Computed values

With DFT (PBEsol), we obtain for ordered WGe0.5Si1.5 (space group Imma, #74) (at 1.5 GPa) a density of states N(E) averaged over approximately E_F ± 0.4 eV of 0.170 states/eV per atom. With r²SCAN+rVV10, we obtain for Ta2NbMoSe8 (space group Imm2, #44) (+1.2% biaxial strain in the (010) plane) (remark: doubtful) a density of states N(E) averaged over approximately E_F ± 0.4 eV of 0.554 states/eV per atom. Calculations on ScTaSn2 (space group Pmn21, #31) with DFT (PBEsol) yield a density of states N(E) averaged over approximately E_F ± 0.4 eV of 0.523 states/eV per atom. Calculations on ZrTiN2 (space group C2/m) (-4.5% uniaxial strain along [001]) with DFT (r2SCAN) yield a density of states N(E) averaged over approximately E_F ± 0.4 eV of 0.373 states/eV per atom, a strain energy per atom of 28.77 meV/atom and a uniaxial stress (+ tensile, − compressive) of -19.10 GPa. With DFT (PBE), we obtain for Ta5VN6 (space group Cm, #8) (remark: doubtful) a density of states N(E) averaged over approximately E_F ± 0.4 eV of 0.162 states/eV per atom. Calculations on ordered Hf0.5Zr0.5Si (space group Pmm2, #25) with DFT (PBEsol) yield a density of states N(E) averaged over approximately E_F ± 0.4 eV of 0.407 states/eV per atom. Calculations on Pb6C5Ge (space group P3m1, #156) (at 4.5 GPa) with DFT (r2SCAN) (remark: doubtful) yield a density of states N(E) averaged over approximately E_F ± 0.4 eV of 0.174 states/eV per atom. With DFT (r2SCAN), we obtain for nickel thioindate thiospinel (-2.25% uniaxial strain along [111]) a density of states N(E) averaged over approximately E_F ± 0.4 eV of 0.385 states/eV per atom, a spin polarization ratio near the Fermi energy of -71.47 % and a max. atomic spin moment m_s of 1.232 Bohr magnetons. Calculations on Y2CuGa8 (space group P4/mmm, #123) (+1% uniaxial strain along [100]) with DFT (r2SCAN) yield a density of states N(E) averaged over approximately E_F ± 0.4 eV of 0.349 states/eV per atom, a strain energy per atom of 0.563 meV/atom and a uniaxial stress (+ tensile, − compressive) of 0.973 GPa. Calculations on WNb3Se7Te (space group P3m1, #156) (-0.75% biaxial strain in the (0001) plane) with r²SCAN+D3(BJ) (remark: doubtful) yield a density of states N(E) averaged over approximately E_F ± 0.4 eV of 0.557 states/eV per atom. With DFT (PBEsol), we obtain for SbGaAl6N8 (space group Pm) a density of states N(E) averaged over approximately E_F ± 0.4 eV of 0.071 states/eV per atom. With PBE+D3(BJ), we obtain for MoReS3Se (space group P-6m2, #187) (+3% biaxial strain in the (0001) plane) a density of states N(E) averaged over approximately E_F ± 0.4 eV of 0.504 states/eV per atom, a strain energy per atom of 17.41 meV/atom and a ⟨σ_∥⟩ (tension positive) of 4.540 GPa. With LDA (VWN), we obtain for Fe7Pt8Ni (space group Cmmm, #65) (at 16 GPa) a density of states N(E) averaged over approximately E_F ± 0.4 eV of 0.995 states/eV per atom, a spin polarization ratio near the Fermi energy of -16.95 % and a max. atomic spin moment m_s of 2.741 Bohr magnetons. With DFT (r2SCAN), we obtain for Na9Ga4 (space group Cmcm, #63) (on the lattice of Na9Sn4) a density of states N(E) averaged over approximately E_F ± 0.4 eV of 0.433 states/eV per atom. With RPBE, we obtain for WMoSeTe3 (space group Pm) a density of states N(E) averaged over approximately E_F ± 0.4 eV of 0.327 states/eV per atom. Calculations on ordered Si0.5Sn0.5 (space group Cm, #8) (+1% biaxial strain in the (001) plane) with DFT-LDA (remark: doubtful) yield a density of states N(E) averaged over approximately E_F ± 0.4 eV of 0.421 states/eV per atom. With DFT (PBEsol), we obtain for CoNi3Si8 (space group C2/m, #12) (+2% biaxial strain in the (100) plane) a density of states N(E) averaged over approximately E_F ± 0.4 eV of 0.222 states/eV per atom, a strain energy per atom of 10.21 meV/atom and a ⟨σ_∥⟩ (tension positive) of 6.291 GPa. Calculations on CrMoN2 (space group Cm, #8) (+2.4% biaxial strain in the (100) plane, other dimensions held) with SCAN (remark: doubtful: the cells may differ in a second way, such as a distortion that only some of them made, so their differences needn't come from the stated change) yield a density of states N(E) averaged over approximately E_F ± 0.4 eV of 0.503 states/eV per atom. With RPBE, we obtain for TaAlN2 (space group P-6) a density of states N(E) averaged over approximately E_F ± 0.4 eV of 0.200 states/eV per atom. With WC, we obtain for RuCo2NiSi8 (space group R3m, #160) a density of states N(E) averaged over approximately E_F ± 0.4 eV of 0.323 states/eV per atom. Calculations on TaSiC2 (space group P3m1) (P3m1 order with 25% unlike pairs) with DFT (PBE) yield a density of states N(E) averaged over approximately E_F ± 0.4 eV of 0.233 states/eV per atom. With PBEsol+D3, we obtain for Ag3Cu3Sn2 (space group Pm, #6) (+1.6% uniaxial strain along [001]) a density of states N(E) averaged over approximately E_F ± 0.4 eV of 0.258 states/eV per atom. Calculations on FeCoSn2 (space group P6/mmm) (+1.2% biaxial strain in the (0001) plane) with DFT (PBE) yield a density of states N(E) averaged over approximately E_F ± 0.4 eV of 0.856 states/eV per atom, a spin polarization ratio near the Fermi energy of -11.25 %, a max. atomic spin moment m_s of 2.033 Bohr magnetons, a strain energy per atom of 3.965 meV/atom and a ⟨σ_∥⟩ (tension positive) of 2.978 GPa. Calculations on ZrNb7N8 (space group C2/m, #12) (+1% biaxial strain in the (010) plane) with DFT (PBE) yield a density of states N(E) averaged over approximately E_F ± 0.4 eV of 0.384 states/eV per atom, a strain energy per atom of 3.212 meV/atom and a ⟨σ_∥⟩ (tension positive) of 4.707 GPa.